First-principles data

compound	symmetry	case	method	remark	result
SrMgAg2In2	P-3m1	+1% biaxial strain in the (0001) plane, other dimensions held	HSE12s	-	mean density of states in a window of roughly ±0.2 eV centred on EF 0.391 states/eV per atom; ⟨σ∥⟩ (tension positive) 1.329 GPa
tetragonal TaNbZn6	P4/mmm, No. 123	-	WC	-	mean density of states in a window of roughly ±0.2 eV centred on EF 0.341 states/eV per atom
Sc5In3	Cmmm	-	DFT (PBEsol)	-	mean density of states in a window of roughly ±0.2 eV centred on EF 1.339 states/eV per atom; ΔE relative to P4/mmm -1.10 meV atom⁻¹
orthorhombic NbMoAuAl5	Pmm2, No. 25	-	DFT-LDA	-	mean density of states in a window of roughly ±0.2 eV centred on EF 0.336 states/eV per atom
orthorhombic AlB3N2P2	Pmm2, No. 25	-	GFN1-xTB (tight binding)	-	mean density of states in a window of roughly ±0.2 eV centred on EF 0.150 states/eV per atom
Ti3CrB4	R-3m	-	SCAN	-	mean density of states in a window of roughly ±0.2 eV centred on EF 0.396 states/eV per atom
P	Pm-3m	at 2.5 GPa	SCAN+rVV10	-	mean density of states in a window of roughly ±0.2 eV centred on EF 0.284 states/eV per atom; average electron speed at the Fermi level 16.68 10⁵ m/s
Zr2GeC MAX phase	-	(0001)-plane biaxial strain: +1.5%	DFT (PBEsol)	-	mean density of states in a window of roughly ±0.2 eV centred on EF 0.367 states/eV per atom; E(ε) − E(0) 6.103 meV atom⁻¹; ⟨σ∥⟩ (tension positive) 3.970 GPa
tetragonal Lu2CuO4	I4/mmm, No. 139	-	optB88-vdW	-	mean density of states in a window of roughly ±0.2 eV centred on EF 0.096 states/eV per atom
MoCrIr6	P4/mmm	-4.5% uniaxial strain along [100]	DFT-LDA	-	mean density of states in a window of roughly ±0.2 eV centred on EF 0.690 states/eV per atom; DOS spin polarization near EF 35.97 %; maximum spin magnetic moment on a single atom 1.853 μB
SnPbAs2	R3m	on the lattice of SnSbAs2	HSE06 hybrid DFT	-	mean density of states in a window of roughly ±0.2 eV centred on EF 0.414 states/eV per atom; average electron speed at the Fermi level 7.516 10⁵ m/s
rhombohedral BaLa2Ir	R-3m, No. 166	(0001)-plane biaxial strain: -0.5%	HSE06 hybrid DFT	-	mean density of states in a window of roughly ±0.2 eV centred on EF 0.774 states/eV per atom; E(ε) − E(0) 0.451 meV atom⁻¹; ⟨σ∥⟩ (tension positive) -0.321 GPa
Mn2PtIn3	P4/mmm	-	DFT-LDA	-	mean density of states in a window of roughly ±0.2 eV centred on EF 0.696 states/eV per atom; DOS spin polarization near EF -16.03 %; maximum spin magnetic moment on a single atom 3.213 μB
tetragonal YMn2SnSi	I4mm, No. 107	-	DFT (PBEsol)	not the ground state	mean density of states in a window of roughly ±0.2 eV centred on EF 0.574 states/eV per atom; DOS spin polarization near EF -19.80 %; maximum spin magnetic moment on a single atom 2.118 μB; magnetocrystalline anisotropy per atom (positive favours an easy axis over an easy plane) 0.198 meV atom⁻¹; MAE per unit volume (positive for easy-axis anisotropy) 1.824 MJ/m³; M_orb for the most magnetic atomic species 0.022 μB
trigonal Au3Cu2	P-3m1, No. 164	-	r2SCAN meta-GGA	-	mean density of states in a window of roughly ±0.2 eV centred on EF 0.308 states/eV per atom
WReSeS3	-	isolated sheet, uniaxial Δa/a0 = -1%, with a the shortest lattice vector	TASK	-	mean density of states in a window of roughly ±0.2 eV centred on EF 0.466 states/eV per atom